Simulation summary

[HSE06 on r2SCAN+rVV10 geometries] brookite TiO2 with 2 Bi substituting for Ti and 1 O vacancy per 16 formula units, lowest-energy configuration found, zero stress (remark: the same calculation in r2SCAN+rVV10 missed its lab check; the rutile cell can't hold a distortion that may lower it; these methods wrongly put other TiO2 phases below rutile; the brookite cell's phonons weren't tested): energy with the rutile phase taken as zero = -76.3 meV per formula unit
[r2SCAN+rVV10] brookite TiO2 with 1 Hf for Ti in 16 formula units, stress-free (remark: this method missed its lab check; these methods wrongly put other TiO2 phases below rutile; the brookite cell's phonons weren't tested): energy with the rutile phase taken as zero = -16.7 meV per formula unit
[HSE06 on r2SCAN+rVV10 geometries] brookite TiO2 with 2 Ga substituting for Ti and 1 O vacancy per 8 formula units, lowest-energy configuration found, zero stress (remark: the same calculation in r2SCAN+rVV10 missed its lab check; these methods wrongly put other TiO2 phases below rutile; the brookite cell's phonons weren't tested): energy with the rutile phase taken as zero = -49.4 meV per formula unit
[PBEsol] S-substituted anatase TiO2 (1 S on O sites per 8 formula units), at zero stress (remark: the same calculation in r2SCAN+rVV10 missed its lab check; these methods wrongly put other TiO2 phases below rutile): energy with the rutile phase taken as zero = -46.9 meV per formula unit
[r2SCAN+rVV10] Zr-substituted anatase TiO2 (1 Zr on Ti sites per 8 formula units), at zero stress (remark: this method missed its lab check; these methods wrongly put other TiO2 phases below rutile): energy with the rutile phase taken as zero = -6.5 meV per formula unit
[PBEsol] anatase TiO2 supercell of 8 formula units with 1 W substituting for Ti and 2 N for O, lowest-energy configuration found, zero stress (remark: the same calculation in r2SCAN+rVV10 missed its lab check; these methods wrongly put other TiO2 phases below rutile): energy with the rutile phase taken as zero = -70.1 meV per formula unit
[LDA] Ge-substituted anatase TiO2 (2 Ge on Ti sites per 8 formula units), single quasirandom configuration, fully relaxed at zero pressure (remark: the same calculation in r2SCAN+rVV10 missed its lab check; these methods wrongly put other TiO2 phases below rutile): energy with the rutile phase taken as zero = 3.8 meV per formula unit
[HSE06 on r2SCAN+rVV10 geometries] anatase TiO2 with 1 V for Ti and 1 N for O in 8 formula units, lowest arrangement found, stress-free (remark: the same calculation in r2SCAN+rVV10 missed its lab check; these methods wrongly put other TiO2 phases below rutile): energy with the rutile phase taken as zero = -75.5 meV per formula unit
[HSE06 on r2SCAN+rVV10 geometries] α-PbO2-type TiO2 with 2 Zr for Ti in 8 formula units, one quasi-random cell, stress-free (remark: the same calculation in r2SCAN+rVV10 missed its lab check; these methods wrongly put other TiO2 phases below rutile; the α-PbO2-type cell's phonons weren't tested): energy with the rutile phase taken as zero = -39.0 meV per formula unit
[HSE06 on r2SCAN+rVV10 geometries] anatase TiO2 supercell of 8 formula units with 1 Ti replaced by Ca and 2 H added interstitially, lowest-energy configuration found, zero stress (remark: the same calculation in r2SCAN+rVV10 missed its lab check; these methods wrongly put other TiO2 phases below rutile): energy with the rutile phase taken as zero = -78.1 meV per formula unit
[PBEsol] Sn-substituted anatase TiO2 (6 Sn on Ti sites per 8 formula units), single quasirandom configuration, fully relaxed at zero pressure (remark: the same calculation in r2SCAN+rVV10 missed its lab check; these methods wrongly put other TiO2 phases below rutile): energy with the rutile phase taken as zero = 119.9 meV per formula unit
[r2SCAN+rVV10] brookite TiO2 with 1 Sr substituting for Ti and 1 O vacancy per 16 formula units, lowest-energy configuration found, zero stress (remark: this method missed its lab check; the rutile cell is partly reconstructed; the rutile cell can't hold a distortion that may lower it; the brookite cell is partly reconstructed; these methods wrongly put other TiO2 phases below rutile; the brookite cell's phonons weren't tested): energy with the rutile phase taken as zero = -49.3 meV per formula unit